- monoclinic Bi2AsO6H (Cm): r²SCAN average QTAIM charge of Bi 1.99 e, average QTAIM charge of H 0.61 e, average QTAIM charge of As 2.79 e, average QTAIM charge of O -1.23 e
- orthorhombic BaFrAs (Pnma): r2SCAN+rVV10 average QTAIM charge of Fr 0.62 e, average QTAIM charge of Ba 1.24 e, average QTAIM charge of As -1.86 e
- monoclinic In3CuMg (P21/c): r²SCAN average QTAIM charge of Mg 1.54 e, average QTAIM charge of Cu -0.75 e, average QTAIM charge of In -0.26 e
- rhombohedral Ni2CaTeO6 (R3): r2SCAN+U average QTAIM charge of Ca 1.61 e, average QTAIM charge of Ni 1.32 e, average QTAIM charge of Te 3.38 e, average QTAIM charge of O -1.27 e
- Zr4Fe3Rh (Pmmm): r²SCAN average QTAIM charge of Zr 1.31 e, average QTAIM charge of Fe -1.18 e, average QTAIM charge of Rh -1.71 e
- hexagonal NiTi2P2 (P63/mmc): r²SCAN average QTAIM charge of Ti 1.51 e, average QTAIM charge of Ni -0.38 e, average QTAIM charge of P -1.32 e
- orthorhombic AlFeMnB2 (Amm2): r²SCAN average QTAIM charge of Mn 0.11 e, average QTAIM charge of Fe -0.10 e, average QTAIM charge of Al 1.74 e, average QTAIM charge of B -0.87 e
- monoclinic Al2GaPd8 (C2/m): r²SCAN average QTAIM charge of Pd -0.57 e, average QTAIM charge of Ga 0.64 e, average QTAIM charge of Al 1.95 e
- monoclinic GaLaSe2 (P21/m): r2SCAN+rVV10 average QTAIM charge of La 1.75 e, average QTAIM charge of Ga 0.44 e, average QTAIM charge of Se -1.10 e
- CoTi3Se6 (R-3): r²SCAN average QTAIM charge of Co 0.65 e, average QTAIM charge of Ti 1.66 e, average QTAIM charge of Se -0.94 e
- Hf5S8 (C2/m): r²SCAN average QTAIM charge of Hf 2.00 e, average QTAIM charge of S -1.25 e
- hexagonal Zn2AuCa2P3 (P63/mmc): r²SCAN average QTAIM charge of Ca 1.46 e, average QTAIM charge of Au -0.70 e, average QTAIM charge of Zn 0.63 e, average QTAIM charge of P -1.16 e
- monoclinic CdBF4I (C2/m): r2SCAN+rVV10 average QTAIM charge of Cd 1.18 e, average QTAIM charge of B 2.52 e, average QTAIM charge of I -0.30 e, average QTAIM charge of F -0.85 e
- hexagonal PdRb5As2 (P63/mmc): r2SCAN+rVV10 average QTAIM charge of Rb 0.69 e, average QTAIM charge of Pd -0.68 e, average QTAIM charge of As -1.39 e
- monoclinic Ba4TeAt4 (C2/m): r2SCAN+rVV10 average QTAIM charge of Ba 1.25 e, average QTAIM charge of Te -1.65 e, average QTAIM charge of At -0.84 e
- hexagonal cadmium selenide (CdSe) (P63/m): r2SCAN+rVV10 average QTAIM charge of Cd 0.83 e, average QTAIM charge of Se -0.83 e
- tetragonal RuMnZrHf (P4mm): r²SCAN average QTAIM charge of Hf 1.25 e, average QTAIM charge of Zr 1.27 e, average QTAIM charge of Mn -0.85 e, average QTAIM charge of Ru -1.66 e
- orthorhombic strontium monosilicide (SrSi) (Cmcm): r²SCAN average QTAIM charge of Sr 1.29 e, average QTAIM charge of Si -1.29 e
- rhombohedral Cr3Ag2SbS8 (R-3m): r²SCAN average QTAIM charge of Ag 0.46 e, average QTAIM charge of Cr 1.42 e, average QTAIM charge of Sb 1.67 e, average QTAIM charge of S -0.86 e
- tetragonal Pd14TaZr (P4/mmm): r²SCAN average QTAIM charge of Zr 1.83 e, average QTAIM charge of Ta 1.67 e, average QTAIM charge of Pd -0.25 e
- tetragonal RhHfSc (P4/nmm): r²SCAN average QTAIM charge of Sc 1.14 e, average QTAIM charge of Rh -1.89 e
- trigonal In2NbTi3C2 (P3m1): r²SCAN average QTAIM charge of Ti 1.48 e, average QTAIM charge of Nb 1.16 e, average QTAIM charge of In -0.74 e, average QTAIM charge of C -2.06 e
- monoclinic Ba6Ge2O (P21/c): r²SCAN average QTAIM charge of Ba 1.06 e, average QTAIM charge of Ge -2.18 e, average QTAIM charge of O -1.49 e
- tetragonal Cu2NbZrGe4 (P4mm): r²SCAN average QTAIM charge of Zr 1.50 e, average QTAIM charge of Nb 1.09 e, average QTAIM charge of Cu -0.12 e, average QTAIM charge of Ge -0.59 e
- monoclinic CeTl2Se3 (C2/m): r2SCAN+rVV10 average QTAIM charge of Tl 0.55 e, average QTAIM charge of Ce 1.83 e, average QTAIM charge of Se -0.97 e
- triclinic Pu3PbTl2O12 (P-1): r2SCAN+U average QTAIM charge of Tl 0.86 e, average QTAIM charge of Pb 1.50 e, average QTAIM charge of Pu 2.76 e, average QTAIM charge of O -0.96 e
- Ca3Pd7Au2 (R-3m): r²SCAN average QTAIM charge of Ca 1.43 e, average QTAIM charge of Pd -0.48 e, average QTAIM charge of Au -0.46 e
- orthorhombic In3AuCa2 (Pmm2): r²SCAN average QTAIM charge of Ca 1.38 e, average QTAIM charge of Au -1.25 e, average QTAIM charge of In -0.50 e
- cubic ZnNi2Sc (Fm-3m): r²SCAN average QTAIM charge of Sc 1.52 e, average QTAIM charge of Ni -0.72 e, average QTAIM charge of Zn -0.08 e
- trigonal Au3MgCa2 (P-3m1): r²SCAN average QTAIM charge of Ca 1.40 e, average QTAIM charge of Mg 1.53 e, average QTAIM charge of Au -1.44 e
- cubic CdNi4Nd (F-43m): r²SCAN average QTAIM charge of Nd 1.39 e, average QTAIM charge of Ni -0.37 e, average QTAIM charge of Cd 0.10 e
- cubic Zn6Sr4F19 (I23): r²SCAN average QTAIM charge of Sr 1.74 e, average QTAIM charge of Zn 1.42 e, average QTAIM charge of F -0.82 e